Simulation summary

At the DFT-r2SCAN level, LaZrN2 (I41/amd) shows a volume of 15.0 A^3/atom.

According to r²SCAN+rVV10, Pb2RbF5 (I4/mcm) has a volume of 18.2 A^3/atom.

According to DFT-r2SCAN, Al6TaHf (P4/mmm) has a magnetic moment per atom of 0.00 μ_B/atom.

According to DFT-r2SCAN, He(i) in cubic Zr2C has a binding energy E_b of one inserted He atom of -1.92 eV, a V(host + one He atom) − V(host) of 2.7 Å³ and a M_tot(host cell + one He atom) − M_tot(host cell) of 0.00 Bohr magnetons.

According to DFT-r2SCAN, MgO: MgO with 3 N added, in charge state +1, structure 6f0f87 has an E − E_start of -0.69 eV.

At the r²SCAN+rVV10 level, Nb3ICl6 (I4/mmm) shows a calculated density of 3.88 g/cc, a ΔE vs. competing phases of 63 meV per atom and an energy of cohesion of 4.39 eV atom⁻¹.

According to DFT-r2SCAN, marcasite-type NiSb2 has a calculated E_g of 0.00 eV.

At the r²SCAN+rVV10 level, LuK3I6 (R3) shows a calculated density of 3.88 g/cc, a ΔE vs. competing phases of 25 meV per atom and an energy of cohesion of 3.20 eV atom⁻¹.